We ran rSCAN on a (110)-oriented surface of Ba₂Te₃ (#109) (film thickness 4.7 Å) and found that its ionization energy is 4.50 eV.

When Sb_Zn in Zn₂SiO₄-II (sublattice concentration 1/8) is calculated with SevenNet-0 (machine-learned potential), the substitution energy is 2.56 eV.

We ran MACE-MPA-0 (machine-learned potential) on a (010)-oriented surface of FeTeS (#14) (film thickness 5.9 Å) and found that its surface energy is 0.25 J/m².

We ran LAK on SnSiGe₂ (#6) and found that its density of states within about 0.4 eV of the Fermi level is 0.028 states/eV per atom.